Simulation summary

Y2Ir2In [#71], ε_biax = +3% in the (100) plane by LDA => N(E) within ~0.2 eV of EF 0.656 states/eV per atom, total energy per atom referenced to zero strain 17.60 meV atom⁻¹, mean in-plane normal stress in the tension-positive convention 4.232 GPa
TiVMo2O6 [#146], ε_biax = +1.2% in the (0001) plane by GAM => N(E) within ~0.2 eV of EF 0.714 states/eV per atom, spin polarization P close to the Fermi level 12.02 %, largest local magnetic moment (spin contribution) 1.613 Bohr magnetons
Ba2Cu3Al [#8] by HSE06 => N(E) within ~0.2 eV of EF 0.577 states/eV per atom
Y3LuB4 [#8] by PBEsol => N(E) within ~0.2 eV of EF 0.640 states/eV per atom
β-Sn [#141], uniaxial strain ε = +1% along [001] by r²SCAN => N(E) within ~0.2 eV of EF 0.444 states/eV per atom, mean Fermi speed 13.06 10⁵ m/s, total energy per atom referenced to zero strain 0.325 meV atom⁻¹, σ (uniaxial, tension positive) 0.678 GPa
GeSi3 [#148], +1% biaxial strain in (0001), no Poisson relaxation by PBEsol => N(E) within ~0.2 eV of EF 0.142 states/eV per atom, total energy per atom referenced to zero strain 2.303 meV atom⁻¹, mean in-plane normal stress in the tension-positive convention 1.943 GPa
Mn3Co4Pb [#139] by r²SCAN+rVV10 => N(E) within ~0.2 eV of EF 0.826 states/eV per atom, spin polarization P close to the Fermi level 38.23 %, largest local magnetic moment (spin contribution) 3.574 Bohr magnetons
γ-MoC, +2% biaxial strain in (0001), no Poisson relaxation by TM => N(E) within ~0.2 eV of EF 0.219 states/eV per atom, mean Fermi speed 5.433 10⁵ m/s, total energy per atom referenced to zero strain 20.78 meV atom⁻¹, mean in-plane normal stress in the tension-positive convention 15.59 GPa
Pd, ε_biax = -1.5% in the (111) plane by LDA => N(E) within ~0.2 eV of EF 2.183 states/eV per atom, mean Fermi speed 2.997 10⁵ m/s, orientationally averaged unscreened plasma frequency 7.519 eV, ωp (basal plane) 7.756 eV, free-carrier plasma energy in the c direction 7.022 eV, (ρλ)_avg over directions 4.064 10⁻¹⁶ Ω m²; vs observed: unstrained Pd (Fm-3m): plasma energy = 5.67 eV (from infrared Drude fit, optical), plasma energy = 6.5 eV (crystalline, Drude range up to 0.16 eV, damping 0.16 eV, optical)
NiSi [#59], shear strain of +3.38% between the [001] and [010] directions by r²SCAN => N(E) within ~0.2 eV of EF 0.260 states/eV per atom, mean Fermi speed 5.983 10⁵ m/s, total energy per atom referenced to zero strain 5.571 meV atom⁻¹, shear stress 4.665 GPa
IrZn6 [#225] by vdW-DF-cx => N(E) within ~0.2 eV of EF 0.303 states/eV per atom
NbSnS2Se2 [P-3m1] by vdW-DF3-opt1 => N(E) within ~0.2 eV of EF 0.369 states/eV per atom
WMoN [Imma] by r²SCAN+SOC => N(E) within ~0.2 eV of EF 0.488 states/eV per atom
Mn2FeAl3 [P4/mmm], +6.75% shear strain between [001] and [110] by v2-sregTM => N(E) within ~0.2 eV of EF 0.574 states/eV per atom, spin polarization P close to the Fermi level -53.82 %, largest local magnetic moment (spin contribution) 2.081 Bohr magnetons
MgCd3 [#221] by HSE06 => N(E) within ~0.2 eV of EF 0.324 states/eV per atom, mean Fermi speed 14.05 10⁵ m/s
TaPt5 [#12] by r²SCAN => N(E) within ~0.2 eV of EF 0.617 states/eV per atom
Ag4SrAs2 [R-3m] by HISS => N(E) within ~0.2 eV of EF 0.026 states/eV per atom
Zr2InC [#160], constrained to the Nb2InC lattice by optB88-vdW => N(E) within ~0.2 eV of EF 0.380 states/eV per atom, mean Fermi speed 4.232 10⁵ m/s
SrCaIr2Fe2Ge4 [#21] by r²SCAN => N(E) within ~0.2 eV of EF 0.549 states/eV per atom, spin polarization P close to the Fermi level -8.91 %, largest local magnetic moment (spin contribution) 2.802 Bohr magnetons
YSc2InN [#123], ε = +1.5% along [110], all other strain components zero by r²SCAN => N(E) within ~0.2 eV of EF 0.481 states/eV per atom, total energy per atom referenced to zero strain 3.048 meV atom⁻¹, σ (uniaxial, tension positive) 3.301 GPa
MgIr3 [#44] by optPBE-vdW => N(E) within ~0.2 eV of EF 0.506 states/eV per atom, mean Fermi speed 5.306 10⁵ m/s
Mg4TiAg [#123], constrained to the Mg4ScAg lattice by r²SCAN+rVV10 => N(E) within ~0.2 eV of EF 0.623 states/eV per atom
IrGe2 [#58] by AM05 => N(E) within ~0.2 eV of EF 0.390 states/eV per atom
MoPAs [#12] by HSE06 => N(E) within ~0.2 eV of EF 0.117 states/eV per atom
SnPb2CGe2 [#119], shear strain of +5.4% between the [001] and [110] directions by WC => N(E) within ~0.2 eV of EF 0.290 states/eV per atom, total energy per atom referenced to zero strain 7.202 meV atom⁻¹, shear stress 1.593 GPa
NbTiGeSi3 [C2] by r²SCAN => N(E) within ~0.2 eV of EF 0.247 states/eV per atom, orientationally averaged unscreened plasma frequency 4.227 eV, (ρλ)_avg over directions 21.22 10⁻¹⁶ Ω m²
HfIr3 [#221], shear strain of +1.5% between the [001] and [110] directions by r²SCAN => N(E) within ~0.2 eV of EF 0.664 states/eV per atom, mean Fermi speed 5.063 10⁵ m/s, total energy per atom referenced to zero strain 2.415 meV atom⁻¹, shear stress 3.348 GPa
B11 TiAg [#129], shear strain of +3.6% between the [100] and [001] directions by revTPSS => N(E) within ~0.2 eV of EF 0.449 states/eV per atom, mean Fermi speed 3.930 10⁵ m/s, total energy per atom referenced to zero strain 5.088 meV atom⁻¹, shear stress 2.685 GPa
Co3Ge [#221] by LDA => N(E) within ~0.2 eV of EF 1.544 states/eV per atom, mean Fermi speed 1.774 10⁵ m/s, spin polarization P close to the Fermi level -35.85 %, largest local magnetic moment (spin contribution) 0.379 Bohr magnetons
Sr2CuO3 [Immm], -1.2% biaxial strain in the (001) plane by LAK => N(E) within ~0.2 eV of EF 0.117 states/eV per atom
ZnAu2Al [#123], constrained to the MgAu2Al lattice by PBEsol => N(E) within ~0.2 eV of EF 0.269 states/eV per atom, mean Fermi speed 11.83 10⁵ m/s, orientationally averaged unscreened plasma frequency 8.182 eV, ωp (basal plane) 8.110 eV, free-carrier plasma energy in the c direction 8.326 eV, (ρλ)_avg over directions 9.706 10⁻¹⁶ Ω m²
SrGeP [#129] by OFR2 => N(E) within ~0.2 eV of EF 0.299 states/eV per atom